First-principles data

Y2MgCa, (110)-oriented film, around 8 Å in thickness, indices relative to the ordered structure's axes, outermost Ca exchanged for Ba by DFT-HSE06 → DOS near EF (about ±0.2 eV) 1.266 states/eV per atom
Ni4Pt2Co3, (100)-oriented film, around 11 Å in thickness, indices relative to the ordered structure's axes, outermost Ni exchanged for Ru by DFT-r2SCAN → DOS near EF (about ±0.2 eV) 0.830 states/eV per atom, DOS spin polarization near EF -65.00 %, maximum spin magnetic moment on a single atom 2.170 μB
Ni3Sn2Sb2 (Cm), (010) surface, 10.1 Å film by r2SCAN+rVV10 → DOS near EF (about ±0.2 eV) 0.486 states/eV per atom
(100) tetragonal CuRbCl3 surface (I4/mcm, no. 140), slab thickness = 10.5 Å by DFT-PBEsol (remark: doubtful: the k-mesh, or the interpolation on it, may be too coarse) → DOS near EF (about ±0.2 eV) 0.102 states/eV per atom
(100) tetragonal NbYSi surface (I4/mmm, no. 139), slab thickness = 5.9 Å by DFT-r2SCAN → DOS near EF (about ±0.2 eV) 1.004 states/eV per atom
V4Mo5 (C2/m) by DFT-PBEsol → DOS near EF (about ±0.2 eV) 0.615 states/eV per atom, Hill-averaged shear modulus GH 95.98 GPa, E_Hill 254.8 GPa, Poisson's ratio (Voigt–Reuss–Hill average) 0.327, longitudinal sound velocity vl (polycrystalline) 6.488 km s⁻¹, S-wave velocity of the polycrystalline material 3.287 km s⁻¹
Hf4SnGe (P4/mcc), (101) surface, 4.2 Å film by DFT-HSE06 → DOS near EF (about ±0.2 eV) 0.783 states/eV per atom
Pd6SnTe2 (P-62m) by DFT-r2SCAN → DOS near EF (about ±0.2 eV) 0.408 states/eV per atom